compound & space group & functional & result \\
\hline
Ac5W2O12 & P1 & r2SCAN+U & per-atom electron population of the occupied O(2p) states 4.7; O 2p-band center vs. VBM (occupied states) -3.74 eV \\
tetragonal AgBeAsO$_{4}$ & #82 & r2SCAN & per-atom electron population of the occupied O(2p) states 5.0; O 2p-band center vs. VBM (occupied states) -3.88 eV \\
tetragonal Ca$_{4}$InO$_{5}$ & #87 & r2SCAN & per-atom electron population of the occupied In(5s) states 1.2; band center ε_5s − E$_{F}$ of occupied In states -4.92 eV; per-atom electron population of the occupied In(5p) states 0.9; band center ε_5p − E$_{F}$ of occupied In states -5.10 eV; per-atom electron population of the occupied O(2p) states 5.3; band center ε_2p − E$_{F}$ of occupied O states -4.30 eV \\
trigonal LiTlReCl$_{6}$ & #163 & r2SCAN+rVV10 & per-atom electron population of the occupied Tl(6s) states 2.0; Tl 6s-band center vs. VBM (occupied states) -3.52 eV; per-atom electron population of the occupied Tl(6p) states 0.7; per-atom electron population of the occupied Re(5d) states 4.9; Re 5d-band center vs. VBM (occupied states) -3.08 eV; per-atom electron population of the occupied Cl(3p) states 5.4 \\
orthorhombic Fe$_{2}$Ge & #62 & r2SCAN & per-atom electron population of the occupied Fe(3d) states 6.8; band center ε_3d − E$_{F}$ of occupied Fe states -2.86 eV; per-atom electron population of the occupied Ge(4s) states 1.5; band center ε_4s − E$_{F}$ of occupied Ge states -9.62 eV; per-atom electron population of the occupied Ge(4p) states 3.1; band center ε_4p − E$_{F}$ of occupied Ge states -4.50 eV \\
orthorhombic Sc$_{2}$AgGa$_{3}$ & #25 & r2SCAN & per-atom electron population of the occupied Ga(4p) states 2.4; band center ε_4p − E$_{F}$ of occupied Ga states -3.10 eV \\
tetragonal Ba$_{2}$Pt$_{4}$AuGe$_{3}$ & #115 & r2SCAN & per-atom electron population of the occupied Ge(4s) states 1.6; band center ε_4s − E$_{F}$ of occupied Ge states -8.80 eV; per-atom electron population of the occupied Ge(4p) states 3.0; band center ε_4p − E$_{F}$ of occupied Ge states -3.57 eV \\
monoclinic Li$_{3}$LuBr$_{6}$ & #5 & r2SCAN+rVV10 & per-atom electron population of the occupied Lu(5d) states 1.8; per-atom electron population of the occupied Lu(4f) states 14; Lu 4f-band center vs. VBM (occupied states) -3.34 eV; per-atom electron population of the occupied Br(4p) states 5.5; Br 4p-band center vs. VBM (occupied states) -1.38 eV \\